r2SCAN run on OsGa₃ (P4₂/mnm, tetragonal) finished: net magnetization = 0.00 μB/atom
r2SCAN run on tetragonal palladous oxide (P4₂/mmc, tetragonal) finished: visible light transmission (VLT) at 200 nm film thickness = 0.0 %
r2SCAN run on NiCd₄ (Im3̄m, cubic) finished: D_calc = 7.73 g/cm³, cohesion energy = 1.80 eV/atom, DOS at the Fermi level = 0.312 per eV per atom
r2SCAN run on AlSiSbTe (P3m1) finished: enthalpy of formation = -0.19 eV/atom
r2SCAN run on BaVO₃F (Pnma, orthorhombic) finished: enthalpy of formation = -3.13 eV/atom
r2SCAN+rVV10 run on Li3AuS2 (Ibam), gap: HSE06, wavelength: 589, thickness: 500 finished: theoretical Kane energy EP of the lowest direct interband transition = 0.28 eV
r2SCAN+rVV10 run on ThAsPo2 (Cmcm) finished: width of the photon-energy range with indefinite permittivity = 1.45 eV, C*ab = 2, color coordinate L* = 74, red–green coordinate a* = 1, CIE b* = -2, smallest principal plasma frequency ħω_p = 0.73 eV
r2SCAN+rVV10 run on Sn₅Sb₄Te₃ (P3̄m1, trigonal) finished: mean absorption cross section per unit volume of a small sphere in water at wavelengths from 700 to 1350 nm = 1.9 μm² per μm³, mean absorption cross section per unit volume of a small sphere in water at wavelengths from 400 to 700 nm = 8.7 μm² per μm³
Boltzmann equation in r2SCAN run on double perovskite Ca₂AlTaO₆ finished: direction-averaged lattice contribution to the thermal conductivity at 300 K from Boltzmann transport theory at the r2SCAN level = 6.46 W/mK
HSE06 run on Tl₂Ba₂O₅ (Pnma, orthorhombic) finished: theoretical Eg = 1.25 eV
Boltzmann equation in PET-MAD (on a structure that the potential relaxed and DFT didn't) run on monoclinic lanthanum orthoniobate, temperature: 600 finished: average phonon thermal conductivity at 600 K from Boltzmann transport with an ML potential = 1.80 W/mK, BTE-calculated κ_latt in the direction of easiest heat flow at 600 K (ML interatomic potential) = 2.10 W/mK, min. principal κL (600 K, BTE, MLIP) = 1.40 W/mK, κL anisotropy (max/min) at 600 K from the phonon BTE with an ML potential = 1.45, average isotopically pure lattice thermal conductivity at 600 K (BTE, machine-learning potential) = 1.80 W/mK, mean frequency-normalised phonon linewidth at 600 K from MLIP-based Boltzmann transport = 7.2 %
r2SCAN run on CuTlIn3 (P4/nmm) finished: enthalpy of formation = -0.02 eV/atom
HSE06 run on zirconium chloride (P2/c, monoclinic) finished: theoretical Eg (direct) = 4.93 eV
HSE06 run on BeCN₂ (I4̄m2, tetragonal) finished: V/N = 9.5 Å³/atom
r2SCAN+rVV10 run on CsNa₂Ag₃Sb₂ (R3̄m, rhombohedral) finished: enthalpy of formation = -0.35 eV/atom
r2SCAN run on VMnGe (Pnma, orthorhombic) finished: V/N = 14.2 Å³/atom